DFT results

PBEsol run on triclinic GaB4As3PSb in P1, uniaxial [100] strain of -2.4% (remark: without LO-TO splitting) finished: highest Γ-point phonon frequency = 709 1/cm
GAM run on monoclinic NiP2, +3% biaxial strain parallel to (010) (remark: without LO-TO splitting) finished: highest Γ-point phonon frequency = 457 1/cm
WC run on hexagonal CuF3 in P6322 (remark: without LO-TO splitting) finished: highest Γ-point phonon frequency = 513 1/cm
HSE06 run on tetragonal AgTi2H2 in I4/mmm, keeping the Ti2FeH2 lattice (remark: without LO-TO splitting) finished: highest Γ-point phonon frequency = 1531 1/cm
r2SCAN+D3(BJ) run on orthorhombic BeHF in I212121, -3% biaxial strain parallel to (100) (remark: without LO-TO splitting) finished: highest Γ-point phonon frequency = 2047 1/cm
PBEsol run on monoclinic Ta2S5 in C2/m (remark: without LO-TO splitting) finished: highest Γ-point phonon frequency = 507 1/cm
r²SCAN run on trigonal Hg4SiGe3Te4 in P3m1, -1.5% biaxial strain parallel to (0001) (remark: without LO-TO splitting) finished: highest Γ-point phonon frequency = 229 1/cm
r²SCAN run on MgCdInBi in Pmmm, -1.6% uniaxial strain along [001] (remark: without LO-TO splitting) finished: highest Γ-point phonon frequency = 168 1/cm
HSE06 run on Mg2Cd3Se3Te2 in R3m, -3.6% uniaxial strain along [0001] (remark: without LO-TO splitting) finished: highest Γ-point phonon frequency = 320 1/cm
vdW-DF-C09 run on tetragonal Ga2AgAsSe2 in I-4m2 (remark: without LO-TO splitting) finished: highest Γ-point phonon frequency = 270 1/cm
r2SCAN+rVV10 run on trigonal VSnS3Se in P3m1, keeping the SnTaS3Se lattice (remark: without LO-TO splitting) finished: highest Γ-point phonon frequency = 351 1/cm
MACE-MPA-0 (machine-learned potential) run on tetragonal Pt3WMg2 in P4/mmm (remark: without LO-TO splitting) finished: highest Γ-point phonon frequency = 280 1/cm
rVV10 run on trigonal Sc2O2Se in P-3m1, uniaxial [0001] strain of -3% (remark: without LO-TO splitting) finished: highest Γ-point phonon frequency = 499 1/cm
PET-OMAD-S (machine-learned potential) run on monoclinic AgGeSiP3 in Cm (remark: without LO-TO splitting) finished: highest Γ-point phonon frequency = 488 1/cm
BEEF-vdW run on trigonal ordered HgSe0.5Te0.5 in P3m1, uniaxial [1-100] strain of +2.25% (remark: without LO-TO splitting) finished: highest Γ-point phonon frequency = 149 1/cm
SevenNet-0 (machine-learned potential) run on rhombohedral CrPbF6 in R-3, keeping the CaCrF6 lattice (remark: without LO-TO splitting) finished: highest Γ-point phonon frequency = 424 1/cm